formula & system & method & remark & result \\
\hline
the reaction HI* → H* + I* on Mo(110) precovered with 10.7 O per nm² & 1.12 nm² cell & harmonic transition-state theory on r²SCAN+rVV10//rev-vdW-DF2 & the same calculation in rev-vdW-DF2 missed its lab check on clean surfaces' barriers; the layer rearranges into a lower form than its reference; the layer has a lower arrangement that the search missed; the saddle is mainly another motion than the bond's breaking & log10 of the backward rate constant in s⁻¹ (300 °C, per site at unit coverages) -5.3 \\
reaction Ir(CH2CHCHCH2)(Cp)* → Ir(CH2CHCHCH2)* + (Cp)* on Ir(111) & - & harmonic transition-state theory on RPBE//rev-vdW-DF2 & the saddle is mainly another motion than the bond's breaking & log10 of the backward rate constant in s⁻¹ (300 °C, per site at unit coverages) -16.5; log10 of the reaction probability per collision from the gas (300 °C) -18.4 \\
dissociation of adsorbed Mo(NH$_2$) into adsorbed Mo(NH) and H on Mo/N-terminated β-Mo$_2$N(001) & - & harmonic transition-state theory on RPBE//rev-vdW-DF2 & the program warned about an electronic state & log10 of the backward rate constant in s⁻¹ (300 °C, per site at unit coverages) 2.4 \\
the reaction SiH3SiHSiH3* → SiH3SiH* + SiH3* on Si-terminated hexagonal MoSi2(10-11) & - & harmonic transition-state theory on optB88-vdW//rev-vdW-DF2 & the same calculation in rev-vdW-DF2 missed its lab check on barriers; the surface itself rearranges; a lower path, on which other bonds change too, may exist; the barrier may be far too high, as the path may not begin at the reactant's lowest pose & log10 of the backward rate constant in s⁻¹ (300 °C, per site at unit coverages) 4.1 \\
the reaction CH2CCHCCH* → CH2CCHC* + CH* on Al-terminated θ-CuAl2(001) & - & harmonic transition-state theory on RPBE//rev-vdW-DF2 & the surface itself rearranges & log10 of the backward rate constant in s⁻¹ (300 °C, per site at unit coverages) -0.6 \\
the reaction Hf(NH2)Cl2* → HfCl2* + NH2* on Hf/N-terminated HfN(100) & - & harmonic transition-state theory on optB88-vdW//rev-vdW-DF2 & the same calculation in rev-vdW-DF2 missed its lab check on barriers; the program warned about an electronic state & log10 of the backward rate constant in s⁻¹ (300 °C, per site at unit coverages) 9.0 \\
*NH$_3$ + *F → *NH$_2$ + *HF on W(110) & - & harmonic transition-state theory on rev-vdW-DF2 & this method missed its lab check on barriers & log10 of the backward rate constant in s⁻¹ (300 °C, per site at unit coverages) 9.3 \\
breakdown of Zn(C$_2$H$_5$)Cl already adsorbed on rhodium (111) into ZnCl* and C$_2$H$_5$* & - & harmonic transition-state theory on r²SCAN+rVV10//rev-vdW-DF2 & the same calculation in rev-vdW-DF2 missed its lab check on barriers; only an estimate, as no saddle converged; the slab's lower magnetic state isn't used; a reactant or product has no intact minimum & log10 of the backward rate constant in s⁻¹ (300 °C, per site at unit coverages) 8.0 \\
silicon loss from adsorbed SiCH2CHCH2 (SiCH2CHCH2* → CH2CHCH2* + Si*) on the Ni/Si-terminated NiSi(111) slab & - & harmonic transition-state theory on r²SCAN+rVV10//rev-vdW-DF2 & the same calculation in rev-vdW-DF2 missed its lab check on barriers & log10 of the backward rate constant in s⁻¹ (300 °C, per site at unit coverages) 2.9 \\
elementary step Al(CH$_3$CH(CH$_2$)CH$_3$)I2* → CH$_3$CH(CH$_2$)CH$_3$* + AlI$_2$* on Al$_3$Ti(110) with Al termination & - & harmonic transition-state theory on r²SCAN+rVV10//rev-vdW-DF2 & the same calculation in rev-vdW-DF2 missed its lab check on barriers & log10 of the backward rate constant in s⁻¹ (300 °C, per site at unit coverages) 10.9; log10 of the reaction probability per collision from the gas (300 °C) 0.0 \\
elementary step CHCHC* + * → CHC* + CH* on Si-terminated TaSi$_2$(10$\bar{1}$2) & - & harmonic transition-state theory on rev-vdW-DF2 & this method missed its lab check on barriers; a much lower path may exist & log10 of the backward rate constant in s⁻¹ (300 °C, per site at unit coverages) -0.3 \\
SiCl$_3$N(C(CH$_3$)(NCH$_3$))(CH$_3$)* → Me-amd* + SiCl$_3$* on the Si-terminated CoSi$_2$(111) surface & Me-amd: N,N'-dimethylacetamidinate & harmonic transition-state theory on optB88-vdW//rev-vdW-DF2 & the same calculation in rev-vdW-DF2 missed its lab check on barriers; only an estimate, as no saddle converged & log10 of the backward rate constant in s⁻¹ (300 °C, per site at unit coverages) -3.8; log10 of the reaction probability per collision from the gas (300 °C) -6.6 \\